First-principles data

crystal & system & functional & remark & result \\
\hline
HF-induced Si–Si bond scission in the silicon model cluster SiH$_{2}$(SiH$_{3}$)–SiH$_{3}$ in the aqueous phase & direct mechanism with no adduct intermediate, 3 additional explicit waters, etchant concentration 1 mol/L & LC-ωPBE-D3(BJ)/SMD//B3LYP-D4 & this method missed its lab check; the change with temperature is unreliable & log10 of the Eyring rate per bond in s⁻¹ (80 °C, 1 mol/L of etchant) -5.5 \\
H$_{3}$PO$_{4}$-induced splitting of the Si–N bond in a water-solvated silicon nitride cluster (Si(OH)$_{3}$-NH$_{2}$) & with 3 extra explicit water molecules and 1 M etchant, via an associative route & ωB97M-V/C-PCM//B3LYP-D4 & this method missed its lab check; the change with temperature is unreliable; ωB97M-V's Si-N barriers are far below those from measured etch rates & log10 of the Eyring rate per bond in s⁻¹ (80 °C, 1 mol/L of etchant) 9.8; log10 of the Eyring rate per bond in s⁻¹ (160 °C, 1 mol/L of etchant) 9.5 \\
aqueous Si-N bond scission in Si(OH)$_{3}$-NHSiF$_{3}$ (a cluster representing silicon nitride) by HF in the presence of H$_{3}$O⁺ & associative route in 1 M pre-associated etchant with 3 extra explicit solvent waters & ωB97M-V/C-PCM//B3LYP-D4 & this method missed its lab check; the change with temperature is unreliable; ωB97M-V's Si-N barriers are far below those from measured etch rates & log10 of the Eyring rate per bond in s⁻¹ (80 °C, 1 mol/L of preassociated etchant) 1.6 \\
splitting of the germanium model compound Ge(GeH$_{3}$)$_{2}$(OH)-GeH$_{3}$ at the Ge-Ge bond by the HF$_{2}$⁻ anion in water & direct mechanism with no adduct intermediate, 3 additional explicit waters, etchant concentration 1 mol/L & LC-ωPBE-D3(BJ)/SMD//B3LYP-D4 & this method missed its lab check; the change with temperature is unreliable; ωB97M-V's barriers for Ge and SiGe are far above those from measured etch rates & log10 of the Eyring rate per bond in s⁻¹ (80 °C, 1 mol/L of etchant) -10.5 \\
aqueous cleavage of the Ge-Ge bond of GeH2(GeH3)-GeH3 (a cluster model of germanium) by water (helped by ethylenediamine) & direct mechanism with no adduct intermediate, 3 additional explicit waters, etchant concentration 1 mol/L & LC-ωPBE-D3(BJ)/SMD//B3LYP-D4 & this method missed its lab check; the change with temperature is unreliable; ωB97M-V's barriers for Ge and SiGe are far above those from measured etch rates & log10 of the Eyring rate per bond in s⁻¹ (80 °C, 1 mol/L of etchant) -7.8 \\
Sn-O bond breaking by OH⁻(aq) in SnO$_{2}$ modeled as a Sn(OH)$_{3}$-OSn(OH)$_{3}$ cluster & hydrolysis in 1 M etchant with 6 extra explicit solvent waters & PBE0-D3(BJ)/SMD//B3LYP-D4 & this method missed its lab check; the change with temperature is unreliable; rough, as its top isn't a saddle; the metal has fewer neighbors than in many solids, so may react far more easily than its film; the metal may hold too few waters; ωB97M-V's barriers on metals are below measured ones; forms with a further bridge, which can be much lower, were left out & log10 of the Eyring rate per bond in s⁻¹ (80 °C, 1 mol/L of etchant) 8.7 \\
SiON wet-etch step in which HF cleaves the Si-O bond of the model cluster Si(NH$_{2}$)(OH)$_{2}$-OSiH$_{3}$ in water & with 3 extra explicit water molecules and 1 M etchant, via an associative route & LC-ωPBE-D3(BJ)/SMD//B3LYP-D4 & this method missed its lab check; the change with temperature is unreliable; probably overstates the barrier, as another protonated group would leave first & log10 of the Eyring rate per bond in s⁻¹ (80 °C, 1 mol/L of etchant) 1.8 \\
the aqueous cleavage of the Si-O bond of Si(OH)2-O in the ring Si(OH)2O(SiH2O)4 (a cluster model of SiO2) by water (helped by H3PO4) & 3 further explicit waters, etchant at 1 mol/L, associative path & r²SCAN-D4/SMD//B3LYP-D4 & this method missed its lab check; the change with temperature is unreliable & log10 of the Eyring rate per bond in s⁻¹ (80 °C, 1 mol/L of etchant) -1.1; log10 of the Eyring rate per bond in s⁻¹ (160 °C, 1 mol/L of etchant) -0.6 \\
aqueous cleavage of the In-O bond of In(OH)2(H2O)-OSn(OH)3 (a cluster model of an oxide of In, Ga, Zn or Sn, such as IGZO or ITO) by acid hydrolysis with H3O⁺ & hydrolysis in 1 M etchant with 3 extra explicit solvent waters & ωB97M-V/C-PCM//B3LYP-D4 & this method missed its lab check; the change with temperature is unreliable; the metal has fewer neighbors than in many solids, so may react far more easily than its film; the metal may hold too few waters; ωB97M-V's barriers on metals are below measured ones; forms with a further bridge, which can be much lower, were left out & log10 of the Eyring rate per bond in s⁻¹ (80 °C, 1 mol/L of etchant) 2.4; log10 of the Eyring rate per bond in s⁻¹ (160 °C, 1 mol/L of etchant) 3.9 \\
the aqueous oxidation of the Ge-Si bond of GeH2(OH)-SiH3 (a cluster model of SiGe) by HO2⁻ & 3 further explicit waters, etchant at 1 mol/L, multistep oxidation & LC-ωPBE-D3(BJ)/SMD//B3LYP-D4 & this method missed its lab check; the change with temperature is unreliable; ωB97M-V's barriers for Ge and SiGe are far above those from measured etch rates & log10 of the Eyring rate per bond in s⁻¹ (80 °C, 1 mol/L of etchant) 2.6 \\
reaction of the silicon oxynitride model cluster Si(NHSiH$_{3}$)(OSiH$_{3}$)(OH)-NHSiH$_{3}$ with HF and H$_{3}$O⁺ in water to break the Si–N bond & associative route in 1 M pre-associated etchant with 3 extra explicit solvent waters & r²SCAN-D4/SMD//B3LYP-D4 & this method missed its lab check; the change with temperature is unreliable; ωB97M-V's Si-N barriers are far below those from measured etch rates & log10 of the Eyring rate per bond in s⁻¹ (80 °C, 1 mol/L of preassociated etchant) 6.9 \\
the aqueous cleavage of the Ge-O bond of GeCl(OH)2-OGeH3 (a cluster model of GeO2) by HCl & 3 further explicit waters, etchant at 1 mol/L, its parts already together, associative path & PBE0-D3(BJ)/SMD//B3LYP-D4 & this method missed its lab check; the change with temperature is unreliable & log10 of the Eyring rate per bond in s⁻¹ (80 °C, 1 mol/L of preassociated etchant) 6.2 \\
silicon–hydrogen bond cleavage by the OH⁻ ion in water for silicon modeled as a SiH(SiH$_{3}$)$_{2}$-H cluster & with 6 extra explicit water molecules and 1 M etchant, via an associative route & PBE0-D3(BJ)/SMD//B3LYP-D4 & this method missed its lab check; the change with temperature is unreliable & log10 of the Eyring rate per bond in s⁻¹ (80 °C, 1 mol/L of etchant) 2.1 \\
silicon–nitrogen bond rupture by H2O in a cluster model of polysilazane or hydrogen-rich nitride, SiH$_{3}$-NHSiH$_{3}$, with assistance from H$_{3}$PO$_{4}$(aq) & with 3 extra explicit water molecules and 1 M etchant, via an associative route & ωB97M-V/C-PCM//B3LYP-D4 & this method missed its lab check; the change with temperature is unreliable; ωB97M-V's Si-N barriers are far below those from measured etch rates & log10 of the Eyring rate per bond in s⁻¹ (80 °C, 1 mol/L of etchant) 3.1; log10 of the Eyring rate per bond in s⁻¹ (160 °C, 1 mol/L of etchant) 3.2 \\
Si-O bond breaking by H$_{2}$PO$_{4}$⁻(aq) in SiO$_{2}$ modeled as a Si(OH)F$_{2}$-OSiH$_{3}$ cluster & with 3 extra explicit water molecules and 1 M etchant, via an associative route & PBE0-D3(BJ)/SMD//B3LYP-D4 & this method missed its lab check; the change with temperature is unreliable & log10 of the Eyring rate per bond in s⁻¹ (80 °C, 1 mol/L of etchant) 6.6; log10 of the Eyring rate per bond in s⁻¹ (160 °C, 1 mol/L of etchant) 6.0 \\
aq. ClO⁻ oxidation of Ge(SiH$_{3}$)(OH)$_{2}$-SiH$_{3}$ (Ge-Si bond, cluster model for SiGe) & multistep oxidation in 1 M etchant with 3 extra explicit solvent waters & LC-ωPBE-D3(BJ)/SMD//B3LYP-D4 & this method missed its lab check; the change with temperature is unreliable; ωB97M-V's barriers for Ge and SiGe are far above those from measured etch rates & log10 of the Eyring rate per bond in s⁻¹ (80 °C, 1 mol/L of etchant) 1.8 \\